Simulation summary

When the point defect In_{Zn} (site 1 of 2) in triclinic Mg2Hg3Zn2Te7 (space group P1, triclinic) (sublattice concentration 1/4) is calculated with r2SCAN+D3(BJ)-ATM (remark: doubtful), the energy of substitution is 0.87 eV.
When La-site vanadium in rhombohedral lanthanum aluminate (space group R-3c, rhombohedral) (sublattice concentration 1/8) is calculated with HSE06 hybrid DFT (remark: doubtful: it includes the strain energy of another functional's geometry), the energy of substitution is 4.24 eV.
When the point defect As_{V} in L10 VIr (space group P4/mmm, tetragonal) (sublattice concentration 1/16) is calculated with rev-vdW-DF2 (remark: doubtful: it includes the strain energy of another functional's geometry), the energy of substitution is 1.21 eV.
We ran MS-PBEl on the point defect Hf_{Zr} (12-fold site) in orthorhombic Zr3Ni4Si4 (space group Immm, orthorhombic) (sublattice concentration 1/9) (remark: doubtful: it includes the strain energy of another functional's geometry) and found that its energy of substitution is 0.09 eV.
When the point defect Sr_{Ba} in tetragonal BaPt2Ga2 (space group I4/mmm, tetragonal) (sublattice concentration 1/5) is calculated with DFT (PBEsol), the energy of substitution is -0.17 eV.
When Bi substituting for Sn in SnGe9 (space group I-4m2) (1 in 5) is calculated with BEEF-vdW (remark: doubtful: it includes the strain energy of another functional's geometry), the energy of substitution is 0.77 eV.
We ran SevenNet-0 (machine-learned potential) on the point defect Pb_{Ga} in hexagonal Sr5Ga2Al3Sn (space group P-6m2, hexagonal) (sublattice concentration 1/6) and found that its energy of substitution is 0.08 eV.
We ran SevenNet-0 (machine-learned potential) on Cd substituting for In (site 2 of 3) in In5Se6 (space group C2/m) (1 in 15) and found that its energy of substitution is -0.17 eV.
We ran r2SCAN meta-GGA on the point defect Ga_{Al} in tetragonal Mn3Co4Al (space group I4/mmm, tetragonal) (sublattice concentration 1/4) and found that its energy of substitution is 0.57 eV.
When the point defect Sn_{In} in orthorhombic InAl2As3 (space group Pmn21, orthorhombic) (sublattice concentration 1/4) is calculated with SevenNet-l3i5 (machine-learned potential), the energy of substitution is 0.57 eV.
We ran DFT (PBEsol) on the point defect Sn_{Sb} in monoclinic VSbO5 (space group C2/c, monoclinic) (sublattice concentration 1/4) and found that its energy of substitution is 1.18 eV.
When the point defect Pb_{Sc} in rhombohedral Sc3GaO6 (space group R-3, rhombohedral) (sublattice concentration 1/12) is calculated with HSE06 hybrid DFT, the energy of substitution is 8.59 eV.
We ran rVV10 on the point defect Ni_{Bi} (next to 3 S) in sulphotsumoite (Bi3Te2S) (sublattice concentration 1/18) (remark: doubtful) and found that its energy of substitution is 1.67 eV.
We ran r2SCAN meta-GGA on the point defect Fe_{Al} in L10 manganese aluminum (sublattice concentration 1/16) and found that its energy of substitution is 0.65 eV.
When the point defect Ta_{Sc} (next to 8 Ag) in tetragonal Sc5RhAg4 (space group P4/mmm, tetragonal) (sublattice concentration 1/20) is calculated with r2SCAN+D3(BJ) (remark: doubtful: it includes the strain energy of another functional's geometry), the energy of substitution is 2.26 eV.
We ran r2SCAN meta-GGA on the point defect Si_{Ge} in rhombohedral Sc8Ge3BiTe4 (space group R-3m, rhombohedral) (sublattice concentration 1/6) and found that its energy of substitution is 0.43 eV.